{"compound": "orthorhombic nickel monosilicide (NiSi)", "space_group": "Pmmn", "system": "Co(Ni), substitution level 1/16", "method": "DFT (PBEsol)", "density of electronic states g(E) within roughly 0.4 eV on either side of the Fermi level [states/eV per atom]": 0.257}
{"compound": "hexagonal NbRu3", "space_group": "P6_3/mmc", "method": "rVV10", "remark": "doubtful: it includes the strain energy of another functional's geometry", "formation enthalpy [eV per atom]": -0.1}